Simulation summary

compound & space group & system & method & remark & result \\
\hline
Ti2VSi2 & P4/mbm & (100) surface, 9.6 Å film & LDA & - & density of states within about 0.2 eV of the Fermi energy 1.065 states/eV per atom; spin polarization around the Fermi energy -0.57 %; largest atomic spin magnetic moment 0.245 μB \\
TiAuAl & F-43m, No. 216 & substitutional Sc on the Ti site, 1/8 substitution & r²SCAN & - & length of lattice vector a 6.098 angstrom; mean dopant–neighbour distance over the 4 closest atoms 2.696 angstrom; relative variation of the volume per atom 1.463 % \\
Y4SiSb2 & I-42d, No. 122 & substitutional Pb on the Sb site, 1/8 substitution & HSE06 & - & substitutional energy 1.12 eV \\
WTe2 & - & Sb substituting for Te in a sheet, 1 in 24 & PBEsol & doubtful & workfunction 4.84 eV \\
Au3AgCu2(1 1 0) & P4/mmm, No. 123 & 8.0 Å thick & PET-OMat-S (machine-learned potential) & - & γ_surf 1.01 J m⁻² \\
GaAl3N3Sb & P3m1, No. 156 & - & r2SCAN+rVV10 & - & length of lattice vector a 3.099 angstrom; c-axis length 13.89 angstrom; crystal density 4.520 g/cc; mean nearest-neighbour (NN) spacing 2.008 angstrom; mean spacing of neighbouring layers 13.89 angstrom \\
RuIr3(10-11) & P6_3/mmc, No. 194 & 9.6 Å thick & r²SCAN & - & workfunction 4.88 eV \\
TaTi3Cu6Ga2 & Cm, No. 8 & - & HSE06 & doubtful & volume per atom 14.4 Å³ per atom \\
CoAgAl2 & Fm-3m, No. 225 & - & PBEsol & - & volume per atom 13.5 Å³ per atom \\
KNaSr2Br6 & R3, No. 146 & neutral Br vacancy (site 1 of 2), relative to the pure elements, supercell of 30 atoms & PBEsol & - & E_form 4.18 eV \\
Ir3RhP8 & P1, No. 1 & - & HSE06 & - & strong-absorption edge at α = 10 × 10⁴ cm⁻¹ 2.321 eV; spectral reflectance at 589 nm 38.54 %; n at 589 nm 4.263; imaginary part of the refractive index at 589 nm 0.216; n at 193 nm 2.430; imaginary part of the refractive index at 193 nm 2.605 \\
BaCaCdAsBi & Cmc2_1, No. 36 & - & PET-OMAD-S (machine-learned potential) & - & formation energy -0.87 eV atom⁻¹ \\